DFT results

r²SCAN predicts that tetragonal BiHgLaO (P4/nmm, tetragonal) (remark: without LO-TO splitting) has a highest-frequency Γ mode without LO–TO splitting of 332 cm-1.

r²SCAN predicts that orthorhombic PdLu (Cmcm, orthorhombic) (remark: without LO-TO splitting) has a highest-frequency Γ mode without LO–TO splitting of 154 cm-1.

HSE06 predicts that tetragonal NiGe (P4/nmm, tetragonal) (remark: without LO-TO splitting) has a highest-frequency Γ mode without LO–TO splitting of 279 cm-1.

r²SCAN+D4 gives SiC2N4 (Pn-3m) (at 2 GPa) (remark: without LO-TO splitting) a highest-frequency Γ mode without LO–TO splitting of 2503 cm-1.

PBEsol gives monoclinic Ge2STe (Cm, monoclinic) (biaxially strained by -1% in the (001) plane) (remark: without LO-TO splitting) a highest-frequency Γ mode without LO–TO splitting of 206 cm-1.

PET-OMat-S (machine-learned potential) predicts that hcp Fe (under +1.5% shear between [0001] and [1-100]) (remark: without LO-TO splitting) has a highest-frequency Γ mode without LO–TO splitting of 297 cm-1.

MACE-MPA-0 (machine-learned potential) predicts that tetragonal Al4Cu3Ru (P4/mmm, tetragonal) (remark: without LO-TO splitting) has a highest-frequency Γ mode without LO–TO splitting of 347 cm-1.

GFN1-xTB (tight binding) gives rhombohedral In5As4Sb (R3m, rhombohedral) (remark: without LO-TO splitting) a highest-frequency Γ mode without LO–TO splitting of 233 cm-1.

HSE06 gives Ba2CuAgN (P4/mmm) (remark: without LO-TO splitting) a highest-frequency Γ mode without LO–TO splitting of 572 cm-1.

PBEsol gives trigonal Zn5MgS2Te4 (P3m1, trigonal) (P = 6 GPa) (remark: without LO-TO splitting) a highest-frequency Γ mode without LO–TO splitting of 424 cm-1.

optB88-vdW predicts that SrPbCl4 (P4/mmm) (remark: without LO-TO splitting) has a highest-frequency Γ mode without LO–TO splitting of 206 cm-1.

PET-OMat-S (machine-learned potential) predicts that orthorhombic AgCNSe (Pnnm, orthorhombic) (remark: without LO-TO splitting) has a highest-frequency Γ mode without LO–TO splitting of 2160 cm-1.